[RPBE//rev-vdW-DF2] RuCl₄ adsorbed on CO-precovered Ru(0001) with 7.9 CO per nm², 1.02 nm² cell (remark: the same calculation in rev-vdW-DF2 missed its lab check on clean surfaces; it may split as it lands): adsorption energy penalty vs. the clean surface (positive = weaker binding) = 3.80 eV